Crystal; Symmetry; Theory; Remark; Formation energy [eV per atom]
Bi1 Ge1 Sb1 Te4; I-4m2; MACE-MPA-0 (machine-learned potential); -; -0.07
Hf2TiMoSi4; Pmmm; TPSS; doubtful: it includes the strain energy of another functional's geometry; -0.40
Ge1 O8 Sn3; Cmmm; DFT-PBE; doubtful: it includes the strain energy of another functional's geometry; -1.41
ZrV2N3; Immm; DFT-PBEsol; -; -1.37
Ga2 Ge2 Se5; P-3m1; DFT (LDA); doubtful: it includes the strain energy of another functional's geometry; -0.34
Al1 In1 O4 Zn1; R3m; SevenNet-0 (machine-learned potential); -; -2.07
Al1 Cu1 Ni1 Pt1; F-43m; WC; doubtful: it includes the strain energy of another functional's geometry; -0.44
bismuth manganite; R3; DFT-PBEsol; not the ground state; -1.46
Al1 Mo1 N2; P63/mmc; PET-OMat-S (machine-learned potential); -; -0.55
Li3SbS4; I-43m; rSCAN; -; -0.86
TaWAl6; P4/mmm; DFT-PBEsol; -; -0.22
Y5LuTa2O14; C2/m; DFT-PBE; doubtful: it includes the strain energy of another functional's geometry; -3.41
W2MoCrN4; Cm; PET-OMat-S (machine-learned potential); -; -0.40
Hf1 O8 Ti2 Zr1; Pmm2; RPBE; doubtful: it includes the strain energy of another functional's geometry; -3.09
BiNb2AsS4; P-3m1; revPBE; doubtful: it includes the strain energy of another functional's geometry; -0.66
Ag3 Pd3 Sn2; Pmm2; DFT-PBEsol; doubtful: it includes the strain energy of another functional's geometry; -0.18